crystal & space group & case & experimental value & method & remark & EA [eV] \\
\hline
hexagonal-diamond Ge & P63/mmc & (10-11) surface, 10.7 Å film, hydrogen-capped & - & r2SCAN meta-GGA & - & 3.62 \\
BiSbSeTe$_{2}$ & R3m & sheet, 1L & - & r2SCAN+rVV10 & doubtful & 4.62 \\
CuTe$_{2}$Cl & P2$_{1}$/c & sheet, number of layers: 3 & - & DFT-LDA & - & 4.70 \\
H$_{2}$NiO$_{2}$ & P$\bar{3}$m1 & sheet, number of layers: 2 & - & DFT-LDA & - & 1.25 \\
ordered In$_{0.6}$Al$_{0.4}$As$_{0.2}$Sb$_{0.8}$ & R3m & (11$\bar{2}$0)-oriented surface, 4.4-Å-thick slab & - & r2SCAN meta-GGA & - & 3.66 \\
β-cristobalite SiO$_{2}$ & I$\bar{4}$2d & (110)-oriented surface, 8.8-Å-thick slab & SiO2 (amorphous): electron affinity = 0.9 eV (300 K, approximate) & PBE0@PBE & - & 3.49 \\
TiO2-II & Pbcn & (010) surface, 5.6 Å film & TiO2 (phase not stated): electron affinity = 3.9 eV & DFT (PBEsol) & - & 4.62 \\
CuInSe$_{2}$ & R3m & (11$\bar{2}$0)-oriented surface, 4.1-Å-thick slab & CuInSe2 (chalcopyrite, I-42d): electron affinity = 4.58 eV (300 K) & DFT (PBEsol) & - & 4.05 \\